| Compound | Symmetry | System | Functional | Remark | Electron affinity [eV] |
|---|---|---|---|---|---|
| rhombohedral InSbTe3 | R3m | atomically thin sheet, 1L | PBE+D3 | doubtful | 4.5 |
| hexagonal GeO2 (0001) surface | - | 7.5 Å thin film | PBEsol+D3 | - | 5.6 |